Task: estimate the DFT-LDA result for orthorhombic Mg6ZnGa (Amm2, No. 38).
Answer: DOS near E_F (about ±0.4 eV) 0.333 states/eV per atom

Q: What does DFT-LDA give for rhombohedral Pb4CdS3Se2(11-20) (R3m, No. 160) (4.2 Å film)?
A: The computed lowest direct band-gap energy E_dir is 1.671 eV.

Q: What does DFT (PBEsol) give for a Ga-for-Be substitution in monoclinic SrBeF4 (P21/c, No. 14) (1 in 8) (remark: doubtful: two programs disagree under PBEsol)?
A: The maximum local spin moment is 0.172 μ_B.

Task: estimate the SCAN+rVV10 result for tetragonal PtAu2Zn (P4/mmm, No. 123).
Answer: DOS near E_F (about ±0.4 eV) 0.190 states/eV per atom